Calculated properties

We ran optB88-vdW//rev-vdW-DF2 on (CH3)3CNH2* → CH3C(CH2)(CH3)NH2* + H* on Ru(0001) with 1.3 1,5-cyclooctadiene molecules per nm² preadsorbed (1.59 nm² cell, cod: 1,5-cyclooctadiene) (remark: the same calculation in rev-vdW-DF2 missed its lab check on clean surfaces' barriers) and found that its activation barrier relative to the adsorbed reactant is 0.91 eV. We ran optB88-vdW//rev-vdW-DF2 on the reaction Ir(EtCp)(chd)* → Ir(cyclo[C(CHCH3)CHCHCHCH])(chd)* + H* on Ir(211) precovered with 7.7 CO per nm² (1.82 nm² cell, chd: 1,3-cyclohexadiene) (remark: the same calculation in rev-vdW-DF2 missed its lab check on clean surfaces' barriers; an adsorbate's ring lies on the surface, and has nearly left its metal; the barrier may be far too high, as the path may not begin at the reactant's lowest pose) and found that its activation barrier relative to the adsorbed reactant is 1.63 eV. We ran RPBE//rev-vdW-DF2 on the reaction Rh(C2H4)2(acac)* → Rh(C2H4)2* + acac* on Rh(211) precovered with 5.6 Al per nm² (1.78 nm² cell, acac: acetylacetonate) (remark: it may split as it lands) and found that its activation barrier relative to the adsorbed reactant is 0.40 eV. When the decomposition of surface-bound CH3OH to surface-bound CH2OH and H on Mo(110) with 5.3 coadsorbed Cl atoms per nm² (lateral cell area: 1.12 nm²) is calculated with RPBE//rev-vdW-DF2 (remark: the barrier may be too high, as the path starts above the reactants' lowest state), the activation barrier relative to the adsorbed reactant is 1.13 eV and the change in apparent activation energy relative to the clean surface, both measured from the gas phase is 0.54 eV.